Simulation summary

At the PBE level, ordered Na₀.₆₂₅Li₀.₃₇₅F (space group I4/mmm) (remark: doubtful: it includes the strain energy of another functional's geometry) shows an energy of mixing ΔE_mix (reference states: LiF and NaF, both in space group Fm-3m) of 61.14 meV/atom.
According to LDA, Na3LiF4 (space group Pm-3m) (remark: doubtful: it includes the strain energy of another functional's geometry) has an energy of mixing ΔE_mix (reference states: LiF and NaF, both in space group Fm-3m) of 53.63 meV/atom.
According to SevenNet-0+D3(BJ) (machine-learned potential), NaLi7F8 (space group Fm-3m) has an energy of mixing ΔE_mix (reference states: LiF and NaF, both in space group Fm-3m) of 20.42 meV/atom, a Poisson's ratio (Voigt–Reuss–Hill average) of 0.231, a polycrystalline longitudinal sound velocity of 6.492 km/s, a shear sound speed (polycrystalline) of 3.838 km/s and a θD^el of 617.7 K.